Computed values

- Cd$_3$HgTe$_4$ (R3m): r2SCAN heat of formation -0.5 eV atom⁻¹
- CsClF$_6$ (R$\bar{3}$): vdW-DF3-opt1 heat of formation -1.4 eV atom⁻¹
- AuGa$_5$ (P$\bar{6}$2m): r2SCAN heat of formation 0.1 eV atom⁻¹
- Mg$_2$Si$_2$P$_3$As (C2): LDA heat of formation -0.4 eV atom⁻¹
- WZrC$_2$ (P$\bar{6}$): PET-OMat-S (machine-learned potential) heat of formation -0.1 eV atom⁻¹
- RbNaCd2P2 (P4mm): r²SCAN+D4 heat of formation -0.4 eV atom⁻¹
- VCrTi$_2$Ta$_2$C$_6$ (C2): PBEsol (remark: doubtful: it relaxed to a cell whose proportions differ from the given one's by over 8%) heat of formation -0.6 eV atom⁻¹
- CdPb$_2$S$_3$ (Immm): PBEsol heat of formation -0.5 eV atom⁻¹
- Al$_5$PSb$_4$ (R3m): HSE06 (remark: doubtful: it includes the strain energy of another functional's geometry) heat of formation -0.3 eV atom⁻¹
- HfTiB$_4$ (Pmmm): SevenNet-l3i5 (machine-learned potential) heat of formation -1.0 eV atom⁻¹
- Ti3NiCu8 (P-3m1): PBEsol heat of formation 0.0 eV atom⁻¹
- BaS$_2$ (Immm): HSE06 heat of formation -1.6 eV atom⁻¹
- BaGa$_2$O$_4$ (I4$_1$/a): r2SCAN heat of formation -2.1 eV atom⁻¹
- GaTaO4 (F-43m): r²SCAN+D3(BJ)-ATM heat of formation -2.5 eV atom⁻¹
- In$_3$BP$_4$ (Pmm2): LDA heat of formation -0.1 eV atom⁻¹
- Nb2MoRu (Fm-3m): r2SCAN heat of formation -0.3 eV atom⁻¹
- Ti$_2$Au (I4/mmm): HSE06 (remark: doubtful: it includes the strain energy of another functional's geometry) heat of formation -0.4 eV atom⁻¹
- KO$_8$ (I4mm): HSE06 heat of formation 0.1 eV atom⁻¹
- SiGe$_3$N$_4$ (Pm): r2SCAN heat of formation -0.3 eV atom⁻¹
- ZnHgPb$_2$O$_6$ (R3): SevenNet-l3i5+D3(BJ) (machine-learned potential) heat of formation -0.9 eV atom⁻¹
- MgBePH (P3m1): PBEsol heat of formation -0.4 eV atom⁻¹
- BaCa3Be2N4 (Amm2): HSE06 heat of formation -0.8 eV atom⁻¹
- Rb$_4$HgSb$_2$ (R$\bar{3}$m): PBEsol heat of formation -0.4 eV atom⁻¹
- TiCuZnGa (Pmmm): r²SCAN+rVV10 heat of formation -0.3 eV atom⁻¹